CO* → C* + O* on CO-precovered Mo(110) (7.1 CO/nm²), supercell area of 1.12 nm² by r²SCAN+rVV10//rev-vdW-DF2 (remark: the same calculation in rev-vdW-DF2 missed its lab check on clean surfaces' barriers; the barrier may be too high, as the path starts above the reactants' lowest state; any barrier to entering the layer is left out) -> saddle-point energy with respect to the gaseous reactant -0.59 eV
the reaction Ru(PhEt)(chd)* → Ru(cyclo[C(CHCH3)CHCHCHCHCH])(chd)* + H* on Ru(0001) precovered with 3.8 NH per nm², 1.59 nm² cell, PhEt: ethylbenzene, chd: 1,3-cyclohexadiene by rev-vdW-DF2 (remark: this method missed its lab check on clean surfaces' barriers; any barrier to entering the layer is left out) -> saddle-point energy with respect to the gaseous reactant -0.90 eV
elementary step BH$_{3}$(ad) → BH$_{2}$(ad) + H(ad) on acac-modified Rh(111) (ligand density 1.3 nm⁻²), 1.57 nm² cell, acac: acetylacetonate by r²SCAN+rVV10//rev-vdW-DF2 (remark: the same calculation in rev-vdW-DF2 missed its lab check on clean surfaces' barriers; any barrier to entering the layer is left out; the slab's lower magnetic state isn't used) -> saddle-point energy with respect to the gaseous reactant -2.91 eV
MoCl$_{5}$* dissociation into MoCl$_{4}$* and Cl* on the Si-terminated (112) surface of tetragonal MoSi$_{2}$ with 19.4 preadsorbed Mo atoms per nm², supercell area of 1.24 nm² by RPBE//rev-vdW-DF2 (remark: the saddle has no imaginary mode on a rigid slab; further bonds break past the saddle) -> saddle-point energy with respect to the gaseous reactant -6.14 eV